Calculated properties

compound  symmetry  method  remark  top zone-centre optical mode [cm-1]
Be₂CdZn₂Te₅  R3m  SevenNet-l3i5 (machine-learned potential)  without LO-TO splitting  407